DFT results

DFT (PBEsol) predicts that orthorhombic HfNb₂P (space group Cmcm) (under 15 GPa) has an atomic volume of 16 A^3/atom.
DFT (PBEsol) predicts that Ga2STe2 (space group Imm2) (-1.5% biaxial strain in the (100) plane) has an atomic volume of 27 A^3/atom.